{"formula": "In4LiP3Te2", "sg": "I-4m2", "case": "temperature: 300", "xc": "r2SCAN+rVV10", "r2SCAN Boltzmann-transport lattice thermal conductivity κ_l along the best-conducting direction at 300 K [W/mK]": 10.10, "directionally averaged lattice thermal conductivity κ_l at 300 K for a monoisotopic composition (Peierls–Boltzmann equation, r2SCAN) [W/mK]": 7.83, "4-phonon to total scattering rate ratio for heat-carrying modes (phonon BTE, r2SCAN, 300 K) [%]": 26.4, "cutoff MFP giving half of the total lattice thermal conductivity at 300 K by the BTE with the r2SCAN meta-GGA [nm]": 60.7, "phononic thermal conductivity κ_ph parallel to the crystallographic a axis at 300 K from the BTE at the r2SCAN level [W/mK]": 10.10, "lattice thermal cond. κ_latt ∥ b (T = 300 K, r2SCAN, Boltzmann eq.) [W/mK]": 10.10}
{"formula": "CdSb2", "sg": "Pna2_1", "case": "temperature: 300", "xc": "r²SCAN", "r2SCAN Boltzmann-transport lattice thermal conductivity κ_l along the best-conducting direction at 300 K [W/mK]": 3.54, "directionally averaged lattice thermal conductivity κ_l at 300 K for a monoisotopic composition (Peierls–Boltzmann equation, r2SCAN) [W/mK]": 3.26, "4-phonon to total scattering rate ratio for heat-carrying modes (phonon BTE, r2SCAN, 300 K) [%]": 13.9, "cutoff MFP giving half of the total lattice thermal conductivity at 300 K by the BTE with the r2SCAN meta-GGA [nm]": 174.6, "phononic thermal conductivity κ_ph parallel to the crystallographic a axis at 300 K from the BTE at the r2SCAN level [W/mK]": 3.00, "lattice thermal cond. κ_latt ∥ b (T = 300 K, r2SCAN, Boltzmann eq.) [W/mK]": 3.18}